Ti3Mo3Al2 [R32], neutral C interstitial, 32-atom cell, from the pure elements / GGA-PBEsol / E_form 0.77 eV
L12 MnPd3, (111) facet, 8.9 Å slab / HSE / computed Eg 0.00 eV
orthorhombic CaPdCd [Pnma] / PET-OMat-S (machine-learned potential) / E_form -0.60 eV per atom
tetragonal SrCaCr2O8 [I-4m2], (100) facet, 7.4 Å slab / HSE / ionization potential (IP) 8.36 eV
monoclinic GeSi5 [P2], point defect V_Ge^0, 48-atom host supercell, Ge-rich regime / GGA-PBEsol / E_form 3.39 eV
orthorhombic Sr2Cu3InSn4 [C222], point defect La_Sr, 1 out of 6 / r²SCAN / cell length a 6.351 Å / length of lattice vector b 6.353 Å / unit cell dimension c 11.59 Å / mean dopant–neighbour distance over the 16 closest atoms 3.533 Å / ΔV/V (per-atom volumes) -0.495 %
Mg2La3Au3Sn [Amm2], Ag substituting for Mg, 1 in 8 / BEEF-vdW / density of states within about 0.4 eV of the Fermi energy 0.688 states/eV per atom
monoclinic La8AgSn2 [C2/m], (100) facet, 9.4 Å slab / r²SCAN+rVV10 / γ_surf 1.04 J/m²
rhombohedral MgHgZn2Te4 [R3m], point defect Zn_Mg^0, 32-atom supercell, referenced to the pure elements / HSE (remark: doubtful: it includes the strain energy of another functional's geometry) / E_form 0.83 eV
ZrO2 [P42/nmc], Re substituting for Zr, 1 in 16 / r²SCAN (remark: doubtful: two programs disagree under PBEsol) / maximum local spin moment 0.576 Bohr magnetons
Ti11SbAl4C8 [P-6m2], middle pair / r²SCAN / density of states within about 0.4 eV of the Fermi energy 0.338 states/eV per atom / energy change ΔE on forming the pair from isolated defects 0.233 eV
monoclinic Hf2ZrSnSe8 [P2/m], point defect V_Se^0 (site 4 of 4), 24-atom simulation cell / rVV10 / density of states within about 0.4 eV of the Fermi energy 0.387 states/eV per atom
tetragonal La2Au4AgGe3 [P-4m2], point defect V_Ge^0 (5-fold site), 30-atom supercell, referenced to the pure elements / GGA-PBEsol / E_form 0.75 eV
Ti3In, film, in (10-10) orientation,, around 10 Å in thickness / GGA-PBEsol (remark: doubtful: the cells may differ in a second way, such as a distortion that only some of them made, so their differences needn't come from the stated change) / density of states within about 0.2 eV of the Fermi energy 1.452 states/eV per atom
AgZn2Ga [R3m] / r²SCAN / E_form 0.03 eV per atom
rhombohedral Ba3As2O8 [R-3m], point defect P_O (2-fold site), 1 out of 16 / HSE (remark: doubtful: differences from other cells or methods may come from unequal k-meshes, smearings or other settings) / maximum local spin moment 0.357 Bohr magnetons
ZrCoBC, (100) film, about 10 Å thick (on the ordered crystal's own axes), with Mn for the outermost Co / PBEsol+DMFT / computed Eg 0.00 eV
La2AgIn3 [P3m1] / PET-OMAD-S (machine-learned potential) / single-crystal elastic constant C44 36.39 GPa / VRH Poisson's ratio 0.281 / longitudinal wave velocity of the polycrystalline aggregate 3.525 km/s / polycrystalline transverse sound velocity 1.946 km/s / Debye temperature derived from elastic moduli 216.6 K
monoclinic Ba2SrIn2AsP3 [Cm] / r²SCAN / electron effective mass 0.31 m_0
rhombohedral Pt7Ag6 [R-3m], (10-11) facet, 4.5 Å slab / HISS / computed Eg 0.00 eV
monoclinic Sr2Sc2Ag2TeSe5 [Cm] / r²SCANh / computed Eg 1.84 eV
tetragonal Sr4CaO5 [I4/m], (110) facet, 16.9 Å slab / rigid-ion Morse (force field) / γ_surf 0.92 J/m²
tetragonal Ag2Co6CuIrAl6 [I4mm] / GGA-PBEsol / computed Eg 0.00 eV
monoclinic Y3CoTe [P2_1/m], (010) facet, 3.9 Å slab / GGA-PBEsol / density of states within about 0.2 eV of the Fermi energy 0.983 states/eV per atom